Calculated properties

Formula, Space group, Case, Method, Remark, Surface formation energy [J m-2]
NaLi₄NBr₂, "R-3m, #166", "(11-20) slab, 7.6 Å film", HSE12s, doubtful: it includes the strain energy of another functional's geometry, 0.3
Fe₄NiAl₅, "P4/mmm, #123", "(110) slab, 6.1 Å film", MACE-MPA-0 (machine-learned potential), -, 1.8
FeBiO₄, "I4₁md, #109", "(110) slab, 7.3 Å film", SevenNet-0 (machine-learned potential), -, 0.7
Ag2CuSnTe4, I-42m, "(100) surface, 9.2 Å film", GGA-PBEsol, -, 0.5
Ta₃Al₂C, "P4₁32, #213", "(001) slab, 5.3 Å film", GGA-PBEsol, -, 3.1
Mg₂Au₂Ag₃, "C2/m, #12", "(100) slab, 13.2 Å film", r²SCAN, -, 1.1
KScTi2O6, C2/c, "(001) surface, 11.7 Å film", WC, doubtful: it includes the strain energy of another functional's geometry, 0.7
Ca₂AlGeAs, "P2₁/m, #11", "(010) slab, 8.5 Å film", r2SCAN+rVV10, -, 1.0
Ni2AgCu5, Pmm2, "(110) surface, 6.2 Å film", GAM, doubtful: it includes the strain energy of another functional's geometry, 1.2
Ti₃Rh, "Cmcm, #63", "(001) slab, 8.8 Å film", PET-OMAD-S (machine-learned potential), -, 2.0
Nb₅Au, "Cmmm, #65", "(100) slab, 9.2 Å film", vdW-DF3-opt1, doubtful: it includes the strain energy of another functional's geometry, 2.3
UOs₂, "P6₃/mmc, #194", "(10-10) slab, 9.3 Å film", optPBE-vdW, doubtful: it includes the strain energy of another functional's geometry, 2.6
1T-PdSe2, P-3m1, "(11-20) surface, 9.4 Å film", r²SCAN, -, 0.7
dimagnesium silicide, "P4/nmm, #129", "(100) slab, 10.3 Å film", MACE-MPA-0 (machine-learned potential), -, 0.7
CsC₂N₅, "C2/c, #15", "(001) slab, 15.0 Å film", SevenNet-0+D3(BJ) (machine-learned potential), -, 0.1
Au2AgIn2, Pmmn, "(010) surface, 9.3 Å film", r²SCAN, -, 0.7
MgCu₂In, "Fm-3m, #225", "(110) slab, 6.6 Å film", HSE, doubtful: it includes the strain energy of another functional's geometry, 0.9
Ni₃Sn₂Sb, "Cmcm, #63", "(110) slab, 5.9 Å film", HSEsol, doubtful: it includes the strain energy of another functional's geometry, 1.4
Ti₅Te, "Cmmm, #65", "(100) slab, 6.0 Å film", r²SCAN, -, 1.5
InAl₃PAs₃, "R3m, #160", "(11-20) slab, 4.1 Å film", PET-OMAD-S (machine-learned potential), -, 0.7
BaCuBSe₃, "C2/m, #12", "(001) slab, 7.1 Å film", GGA-PBEsol, -, 0.1
MoZn₃, "P6₃/mmc, #194", "(0001) slab, 4.4 Å film", r2SCAN+D3(BJ)-ATM, -, 1.8
In6GaBi2, C2/m, "(110) surface, 9.3 Å film", LDA, doubtful: it includes the strain energy of another functional's geometry, 0.5
Co₈Cu, "I4/mmm, #139", "(001) slab, 7.0 Å film", GGA-PBEsol, -, 2.8
IrPtGe₂, "P2₁/m, #11", "(001) slab, 12.4 Å film", HSE, doubtful: it includes the strain energy of another functional's geometry, 1.7
NiAl₂, "Immm, #71", "(100) slab, 4.7 Å film", MEAM (force field), -, 1.6
YScPd₂Ga₂, "P-3m1, #164", "(11-20) slab, 4.4 Å film", vdW-DF3-opt1, doubtful: it includes the strain energy of another functional's geometry, 1.6
Cs2RbFeF6, Fm-3m, "(110) surface, 6.5 Å film", CHGNet 0.3.0 (machine-learned potential), -, 0.2
CdHg₄Se₂Te₃, "R3m, #160", "(11-20) slab, 6.8 Å film", LDA, -, 0.4
MgHN, "Ama2, #40", "(110) slab, 7.0 Å film", HSE, -, 1.0
MgPd5Zn2, I4/mmm, "(100) surface, 4.1 Å film", r²SCAN, -, 1.5
americium trichloride, "P6₃/m, #176", "(0001) slab, 4.1 Å film", HSE, doubtful: it includes the strain energy of another functional's geometry, -0.1